Calculated properties

amorphous SiCN:H with a hydrogen content of 21 at.% (simulation cell Si46N32C26H28), one CH4 molecule, one simulation cell's bottleneck, Si11C5N6 ring, centered 1.82 Å from the closest atom of the pristine glass, closest contact H···H = 1.73 Å
functional: r2SCAN+rVV10
remark: not checked against measurements; the glass is a bond-switching model; for the intact gas, which may also react with the glass; counted from a lower form of the glass
overall diffusion barrier along the optimal minimum-energy path (MEP) through the glass, referenced to the lowest-energy site: 1.32 eV